DFT results

1. vanadium tantalum carbide VTaC$_2$ (P4/mmm): DFT-LDA density of states within about 0.2 eV of the Fermi energy 0.517 states/eV per atom, ⟨v$_F$⟩ 5.090 10⁵ m/s
2. Mg2PI (P3m1): DFT-LDA m$_e$* 0.19 m_e